Computed values

ordered Si$_{0.5}$Ge$_{0.1}$Sn$_{0.4}$ [I$\bar{4}$m2], at 2 GPa by HSE06 → lowest optical phonon at the zone centre (negative if imaginary) 59.76 cm⁻¹
CsKGa2Pb2 [P4mm] by HSE06 (remark: doubtful: it relaxed to a cell whose proportions differ from the given one's by over 8%) → lowest optical phonon at the zone centre (negative if imaginary) 13.74 cm⁻¹